First-principles data

At the DFT-HSE06 level, H_i near the HfO2/SiO2/Si0.75Ge0.25(001) interface (Si0.75Ge0.25 strained to Si) (0.0 Å into the Si0.75Ge0.25 from interface 1, the upper (001) face of Si0.75Ge0.25 against SiO2, bonded to 1 Ge + 1 Si at charge +1, bonded to 1 Si at charge -1) (remark: one site in one model; shallow levels aren't counted) shows a stable charge with the Fermi level at the VBM of Si0.75Ge0.25 of 1 e and a stable charge with the Fermi level at the CBM of Si0.75Ge0.25 of -1 e.

According to TASK, a Si vacancy near the interface of nitrided SiO2 on Si0.75Ge0.25(110) strained to Si (2.7 Å into the Si0.75Ge0.25 from interface 1, at a site bonded to 2 Ge + 2 Si) (remark: one site in one model; shallow levels aren't counted; a nearby site is lower; a lower state of another sort isn't counted; the defect moves or rebonds away from this site; includes a wider rearrangement of the stack; its rebonding leaves an atom further out short of a bond) has a stable charge with the Fermi level at the VBM of Si0.75Ge0.25 of 0.00 e and a stable charge with the Fermi level at the CBM of Si0.75Ge0.25 of -2 e.

According to HISS, N on Si's site near the interface of pseudomorphic Si0.75Ge0.25 on Si(001) (depth in Si0.75Ge0.25 = 3.1 Å, relative to interface 1) (remark: one site in one model; shallow levels aren't counted) has a stable charge with the Fermi level at the VBM of Si0.75Ge0.25 of 1 e and a stable charge with the Fermi level at the CBM of Si0.75Ge0.25 of -1 e.